Simulation summary

chlorine incorporated in place of oxygen in the amorphous InGaZnO4 network, at an O site originally bonded to Ga at 1.89 Å, Ga at 1.89 Å, In at 2.20 Å by HISS (remark: a learned potential made the glass; not checked against measurements; one site in one model) -> transition level below conduction band (+1/-1) -0.49 eV
gas-phase reaction GaH3(AsH3) → GaH3 + AsH3 by a collision-limit estimate on ωB97M-V//PBE0-D3(BJ) (remark: not checked against measurements) -> log10 of an upper bound on the high-pressure rate constant in s⁻¹ (200 °C) 12.2, log10 of an upper bound on the high-pressure rate constant in s⁻¹ (300 °C) 12.8